At the the study of a defect in DD-RSH-CAM (with r2SCAN+rVV10's lattice and size correction) level, interstitial H in RhSbTe (P213) shows a formation energy of interstitial H⁺ at the valence-band top, from H2 gas, by DD-RSH-CAM of 1.01 eV.
At the the study of a defect in DD-RSH-CAM (with r2SCAN+rVV10's lattice and size correction) level, H in an interstitial position (Hᵢ) in monoclinic As1 Cd2 P3 Sn2 (C2, No. 5) shows a formation energy of interstitial H⁺ at the valence-band top, from H2 gas, by DD-RSH-CAM of 0.60 eV.